DFT results

orthorhombic SrCuO2 was studied in r²SCAN, where its mh* along c equals 0.32 m0, its mh* (∥ b) equals 6.2 m0 and its hole mass along the a-axis equals 47 m0.
V2ICl5 (P1, No. 1) was studied in r²SCAN+U+rVV10, where its hole effective mass at 2° from the a axis equals 6.7 m0, its hole eff. mass (13° from c) equals 14 m0 and its mh* (13° from b*) equals 19 m0.
C18H14O2 (P-1, No. 2) was studied in r²SCAN+rVV10, where its hole effective mass at 6° from the a axis equals 2.0 m0 and its mh* (7° from b*) equals 5.6 m0.
Li4FeH6 (R-3c, No. 167) was studied in r²SCAN, where its basal-plane hole effective mass equals 12 m0 and its mh* along c equals 14 m0.
Within r²SCAN+rVV10, Ba2Ti3S8 (C2/m) is found to have a mh* (∥ b) of 0.38 m0, a hole eff. mass (6° from c) of 1.3 m0 and a hole effective mass mh* at 6° from the (100) normal of 12 m0.
Within r²SCAN+rVV10, C13H19NO4S (P21) is found to have a mh* (∥ b) of 6.0 m0 and a hole mass along the a-axis of 30 m0.
Within r²SCAN, La2CuGaS5 (Cmc21, No. 36) is found to have a hole mass along the a-axis of 0.62 m0, a mh* along c of 2.8 m0 and a mh* (∥ b) of 8.5 m0.
NaLiMnSe2 (P3m1, No. 156) was studied in r²SCAN, where its basal-plane hole effective mass equals 3.7 m0 and its mh* along c equals 2.2 m0.
PrZn3As3 (P63/mmc, No. 194) was studied in r²SCAN, where its basal-plane hole effective mass equals 0.33 m0 and its mh* along c equals 0.65 m0.
Tl2BaSe2 (R-3m, No. 166) was studied in r²SCAN+rVV10, where its basal-plane hole effective mass equals 0.41 m0 and its mh* along c equals 0.39 m0.
Within r²SCAN+rVV10, CsI4 (P21/c, No. 14) is found to have a mh* (∥ b) of 2.2 m0, a hole eff. mass (19° from c) of 2.3 m0 and a hole effective mass mh* at 19° from the (100) normal of 6.6 m0.
Within r²SCAN+rVV10, schuetteite (basic mercuric sulfate) (P3121, No. 152) is found to have a basal-plane hole effective mass of 1.7 m0 and a mh* along c of 6.3 m0.
Cs2CoVSe4 (Fddd, No. 70) was studied in r²SCAN+rVV10, where its hole mass along the a-axis equals 1.2 m0 and its mh* along c equals 10 m0.
LiInSiF6 (P312, No. 149) was studied in r²SCAN, where its basal-plane hole effective mass equals 1.9 m0 and its mh* along c equals 1.2 m0.
C14H21NO (P21, No. 4) was studied in r²SCAN+rVV10, where its mh* along c equals 16 m0 and its mh* (∥ b) equals 19 m0.
CsNiRuBr6 (P312, No. 149) was studied in r²SCAN+U+rVV10, where its basal-plane hole effective mass equals 8.6 m0 and its mh* along c equals 32 m0.
Within r²SCAN, Sr2HIO6 (P1, No. 1) is found to have an effective mass of holes at 5° to the b-axis of 2.5 m0 and a hole mass mh at 5 degrees from [10−1] of 7.5 m0.
Within r²SCAN+rVV10, GaIF (P-1, No. 2) is found to have an effective mass of holes at 5° to the b-axis of 0.65 m0, a hole effective mass mh* at 19° from the (100) normal of 4.6 m0 and a hole eff. mass (16° from ab-plane normal) of 9.7 m0.
Within r²SCAN+rVV10, BeIBr (Ima2, No. 46) is found to have a hole mass along the a-axis of 1.5 m0, a mh* (∥ b) of 3.8 m0 and a mh* along c of 7.1 m0.
Within r²SCAN+U, K2CoCl2F2 (C2/m, No. 12) is found to have a mh* (∥ b) of 14 m0 and a hole eff. mass (2° from c) of 15 m0.
Na2PdF6 (P321, No. 150) was studied in r²SCAN, where its basal-plane hole effective mass equals 32 m0 and its mh* along c equals 6.0 m0.
Within r²SCAN, BiGaO3 (Cm, No. 8) is found to have a mh* (∥ b) of 0.68 m0, a hole effective mass along a* of 0.88 m0 and a mh* along c of 5.0 m0.
Within r²SCAN, NaGaSbH (P3m1) is found to have a basal-plane hole effective mass of 0.26 m0 and a mh* along c of 8.8 m0.
Within r²SCAN+rVV10, C14H10FNOS (P-1, No. 2) is found to have a mh* (∥ b) of 6.3 m0.